{"formula": "AgFeO2 (silver iron oxide)", "sg": "R-3m", "case": "temperature: 300", "xc": "Boltzmann equation in PET-OMat, on a structure that the potential relaxed and DFT didn't", "MLIP-BTE fraction of phonon thermal conductivity arising from intermode tunneling at 300 K [%]": 0.71, "4-phonon scattering normalised by total scattering for heat-transporting modes at 300 K (phonon Boltzmann equation, MLFF) [%]": 16.2, "Λ at κ_cum/κL = 0.5 (MLP-based phonon BTE, 300 K) [nm]": 51.4, "300 K lattice thermal conductivity (LTC) along a from the Peierls–Boltzmann equation using a machine-learned potential [W m-1 K-1]": 17.06, "b-axis lattice thermal conductivity at 300 K (machine-learned interatomic potential, phonon BTE) [W m-1 K-1]": 17.06, "lattice thermal conductivity κL in the c direction at 300 K from the phonon BTE with a machine learning interatomic potential [W m-1 K-1]": 25.99}
{"formula": "FeOF", "sg": "P-6m2", "case": "temperature: 300, grain: 50", "xc": "Boltzmann equation in PET-OMat, on a structure that the potential relaxed and DFT didn't", "MLIP-BTE fraction of phonon thermal conductivity arising from intermode tunneling at 300 K [%]": 1.41, "4-phonon scattering normalised by total scattering for heat-transporting modes at 300 K (phonon Boltzmann equation, MLFF) [%]": 10.5, "Λ at κ_cum/κL = 0.5 (MLP-based phonon BTE, 300 K) [nm]": 18.3, "300 K lattice thermal conductivity (LTC) along a from the Peierls–Boltzmann equation using a machine-learned potential [W m-1 K-1]": 11.48, "b-axis lattice thermal conductivity at 300 K (machine-learned interatomic potential, phonon BTE) [W m-1 K-1]": 11.48, "lattice thermal conductivity κL in the c direction at 300 K from the phonon BTE with a machine learning interatomic potential [W m-1 K-1]": 22.74}
{"formula": "KTlGa2Te3 (potassium thallium gallium telluride)", "sg": "C2/m", "case": "temperature: 300", "xc": "Boltzmann equation in PET-MAD, on a structure that the potential relaxed and DFT didn't", "MLIP-BTE fraction of phonon thermal conductivity arising from intermode tunneling at 300 K [%]": 22.01, "4-phonon scattering normalised by total scattering for heat-transporting modes at 300 K (phonon Boltzmann equation, MLFF) [%]": 14.9, "Λ at κ_cum/κL = 0.5 (MLP-based phonon BTE, 300 K) [nm]": 8.2, "300 K lattice thermal conductivity (LTC) along a from the Peierls–Boltzmann equation using a machine-learned potential [W m-1 K-1]": 0.77, "b-axis lattice thermal conductivity at 300 K (machine-learned interatomic potential, phonon BTE) [W m-1 K-1]": 0.49, "lattice thermal conductivity κL in the c direction at 300 K from the phonon BTE with a machine learning interatomic potential [W m-1 K-1]": 0.75}
{"formula": "GaBe2GeON3", "sg": "Pmn2_1", "case": "temperature: 300, grain: 20", "xc": "Boltzmann equation in PET-MAD, on a structure that the potential relaxed and DFT didn't", "MLIP-BTE fraction of phonon thermal conductivity arising from intermode tunneling at 300 K [%]": 6.83, "4-phonon scattering normalised by total scattering for heat-transporting modes at 300 K (phonon Boltzmann equation, MLFF) [%]": 8.8, "Λ at κ_cum/κL = 0.5 (MLP-based phonon BTE, 300 K) [nm]": 43.2, "300 K lattice thermal conductivity (LTC) along a from the Peierls–Boltzmann equation using a machine-learned potential [W m-1 K-1]": 3.76, "b-axis lattice thermal conductivity at 300 K (machine-learned interatomic potential, phonon BTE) [W m-1 K-1]": 4.66, "lattice thermal conductivity κL in the c direction at 300 K from the phonon BTE with a machine learning interatomic potential [W m-1 K-1]": 10.09}
{"formula": "Cu2MgZrO4", "sg": "P2/m", "case": "temperature: 300", "xc": "Boltzmann equation in PET-MAD, on a structure that the potential relaxed and DFT didn't", "MLIP-BTE fraction of phonon thermal conductivity arising from intermode tunneling at 300 K [%]": 4.00, "4-phonon scattering normalised by total scattering for heat-transporting modes at 300 K (phonon Boltzmann equation, MLFF) [%]": 14.0, "Λ at κ_cum/κL = 0.5 (MLP-based phonon BTE, 300 K) [nm]": 18.6, "300 K lattice thermal conductivity (LTC) along a from the Peierls–Boltzmann equation using a machine-learned potential [W m-1 K-1]": 4.69, "b-axis lattice thermal conductivity at 300 K (machine-learned interatomic potential, phonon BTE) [W m-1 K-1]": 6.62, "lattice thermal conductivity κL in the c direction at 300 K from the phonon BTE with a machine learning interatomic potential [W m-1 K-1]": 10.00}
{"formula": "FeAuO2 (iron gold oxide)", "sg": "R-3m", "case": "temperature: 300, grain: 50", "xc": "Boltzmann equation in PET-OMat, on a structure that the potential relaxed and DFT didn't", "MLIP-BTE fraction of phonon thermal conductivity arising from intermode tunneling at 300 K [%]": 0.51, "4-phonon scattering normalised by total scattering for heat-transporting modes at 300 K (phonon Boltzmann equation, MLFF) [%]": 15.6, "Λ at κ_cum/κL = 0.5 (MLP-based phonon BTE, 300 K) [nm]": 96.6, "300 K lattice thermal conductivity (LTC) along a from the Peierls–Boltzmann equation using a machine-learned potential [W m-1 K-1]": 16.62, "b-axis lattice thermal conductivity at 300 K (machine-learned interatomic potential, phonon BTE) [W m-1 K-1]": 16.62, "lattice thermal conductivity κL in the c direction at 300 K from the phonon BTE with a machine learning interatomic potential [W m-1 K-1]": 35.18}
{"formula": "InCsSeBr2O3", "sg": "P-1", "case": "temperature: 300", "xc": "Boltzmann equation in PET-MAD, on a structure that the potential relaxed and DFT didn't", "MLIP-BTE fraction of phonon thermal conductivity arising from intermode tunneling at 300 K [%]": 31.54, "4-phonon scattering normalised by total scattering for heat-transporting modes at 300 K (phonon Boltzmann equation, MLFF) [%]": 17.7, "Λ at κ_cum/κL = 0.5 (MLP-based phonon BTE, 300 K) [nm]": 6.5, "300 K lattice thermal conductivity (LTC) along a from the Peierls–Boltzmann equation using a machine-learned potential [W m-1 K-1]": 0.33, "b-axis lattice thermal conductivity at 300 K (machine-learned interatomic potential, phonon BTE) [W m-1 K-1]": 0.66, "lattice thermal conductivity κL in the c direction at 300 K from the phonon BTE with a machine learning interatomic potential [W m-1 K-1]": 0.33}
{"formula": "Pt3TiO8", "sg": "Pmc21", "case": "temperature: 300, grain: 50", "xc": "Boltzmann equation in PET-MAD, on a structure that the potential relaxed and DFT didn't", "MLIP-BTE fraction of phonon thermal conductivity arising from intermode tunneling at 300 K [%]": 0.77, "4-phonon scattering normalised by total scattering for heat-transporting modes at 300 K (phonon Boltzmann equation, MLFF) [%]": 3.8, "Λ at κ_cum/κL = 0.5 (MLP-based phonon BTE, 300 K) [nm]": 129.5, "300 K lattice thermal conductivity (LTC) along a from the Peierls–Boltzmann equation using a machine-learned potential [W m-1 K-1]": 41.18, "b-axis lattice thermal conductivity at 300 K (machine-learned interatomic potential, phonon BTE) [W m-1 K-1]": 14.88, "lattice thermal conductivity κL in the c direction at 300 K from the phonon BTE with a machine learning interatomic potential [W m-1 K-1]": 25.99}